First-principles data

crystal & symmetry & theory & ΔEf [eV/atom] \\
\hline
ZrCu2Cs2Te4 & C222, orthorhombic & r2SCAN+rVV10 & -0.9 \\
CrMn5 & Cmmm & r2SCAN & 0.0 \\
K3Y(AsO4)2 & P-3m1 & r2SCAN & -2.2 \\
Ba3Cr2O8 & Cc & r2SCAN+U & -2.7 \\
In4Pd2SrBa & Amm2, orthorhombic & r2SCAN & -0.7 \\
HfZnLa2O6 & R-3, rhombohedral & r2SCAN & -3.3 \\
Sn4Rh6La & P-6m2, hexagonal & r2SCAN & -0.6 \\
LiAcPt2Si2 & P-3m1 & r2SCAN & -1.0 \\